According to a mean-field microkinetic model on r²SCAN+rVV10//rev-vdW-DF2 (worse than guessing on published processes), thermal ALD of Ru on Ru(0001) from Ru(EtCp)2, then N2H4 (doses: 10 Pa for 2 s then 100 Pa for 10 s, with 5 s purges) (remark: this model missed its lab check; the model has no sink for the precursor's carbon, so any that stays limits growth; self-limited growth) has a net Ru growth per cycle (400 °C) of 1.3 atoms/nm².
At the a mean-field microkinetic model on optB88-vdW//rev-vdW-DF2 (worse than guessing on published processes) level, thermal ALD of RuSi with RuH2(PF3)4 as the first precursor and SiCl4 then H2 as co-reactants on the Ru/Si-terminated (110) face of CsCl-structured RuSi (doses: 10 Pa for 2 s then 100 Pa for 10 s then 100 Pa for 10 s, with 5 s purges) (remark: this model missed its lab check; growth from the precursor alone may be false; self-limited growth, off the film's composition, with solid RuP favoured; the precursor alone deposits more if its residues can form a compound; growth that counts as self-limited may still rise with the dose) shows a net Ru growth per cycle (400 °C) of 12 atoms/nm² and a net Si growth per cycle (400 °C) of 1.2 atoms/nm².